Computed values

vanadium substituent on the W sublattice of unsupported monolayer 2H-WSe2 | HSE06 hybrid DFT (remark: a hybrid suits the metal reservoir poorly; not checked against measurements) | neutral-defect formation energy versus bcc V and bcc W -0.21 eV
vanadium on Mo's site in free-standing monolayer MoS2 (2H) under 2% biaxial tension | r2SCAN+rVV10 (remark: not checked against measurements) | neutral-defect formation energy versus bcc V and bcc Mo 0.09 eV
Ge on Mo's site in free-standing monolayer 2H-MoTe2 | HSE06 hybrid DFT (remark: not checked against measurements) | formation energy when neutral (from diamond-structure Ge and bcc Mo) 3.45 eV
Mo on W's site beside a vacancy of S in free-standing monolayer 2H-WS2 | HSE06 hybrid DFT (remark: a lower bound, as the guest's own compounds aren't counted; not checked against measurements) | formation energy at q = 0 under tungsten-rich conditions with body-centered cubic molybdenum as the Mo source 1.48 eV | formation energy at q = 0 under sulfur-rich conditions with body-centered cubic molybdenum as the Mo source 0.11 eV